DFT results

At the r²SCAN level, V_O in a-Ga-Zn-O (Ga:Zn = 1:5) (150-atom sample no. 6, Fermi level at the conduction band minimum, against ½O2) (remark: a learned potential made the glass; not checked against measurements; corrected for the glass's own relaxation) shows an E_form,min + E_mig (long-range), charge +2 of 3.55 eV. At the HSE level, V_O in a-In-Ga-O (In:Ga = 1:1) (180-atom sample no. 5, Fermi level at the conduction band minimum, against ½O2) (remark: a learned potential made the glass; not checked against measurements) shows an E_form,min + E_mig (long-range), charge +2 of 3.02 eV. At the r²SCAN level, hydrogen interstitial (H_i) in amorphous Ga-Zn oxide with Ga:Zn = 1:1 (mean over samples, Fermi level at the conduction band minimum, against ½H2) (remark: a learned potential made the glass; the activation energy is too high, to judge by measurements) shows an E_form,min + E_mig (long-range), charge +1 of 0.59 eV. According to DD-PBE0, hydrogen interstitial (H_i) in amorphous In-Zn oxide with In:Zn = 1:3 (153-atom sample no. 1, Fermi level at the conduction band minimum, against ½H2) (remark: a learned potential made the glass; the activation energy is too high, to judge by measurements) has an E_form,min + E_mig (long-range), charge +1 of 0.33 eV. At the HISS level, H_i in a-In-Ga-Zn-O (In:Ga:Zn = 2:1:3) (162-atom sample no. 6, Fermi level at the conduction band minimum, against ½H2) (remark: a learned potential made the glass; the activation energy is too high, to judge by measurements) shows an E_form,min + E_mig (long-range), charge +1 of 0.45 eV. At the DD-PBE0 level, H_i in a-In-Ga-Zn-O (In:Ga:Zn = 4:1:1) (mean over samples, Fermi level at the conduction band minimum, against ½H2) (remark: a learned potential made the glass; the activation energy is too high, to judge by measurements) shows an E_form,min + E_mig (long-range), charge +1 of 0.29 eV. According to HSE, hydrogen interstitial (H_i) in a-InGaZnO₄ quenched at a rate of 3 K/ps (168-atom sample no. 7, Fermi level at the conduction band minimum, against ½H2) (remark: a learned potential made the glass; the activation energy is too high, to judge by measurements) has an E_form,min + E_mig (long-range), charge +1 of 0.39 eV. At the HSE06 (relaxed in HSE06) level, H_i in a-In-Ga-Zn-O (In:Ga:Zn = 4:2:3) (168-atom sample no. 5, Fermi level at the conduction band minimum, against ½H2) (remark: a learned potential made the glass; the activation energy is too high, to judge by measurements; the highest saddle's energy is only estimated) shows an E_form,min + E_mig (long-range), charge +1 of 0.25 eV.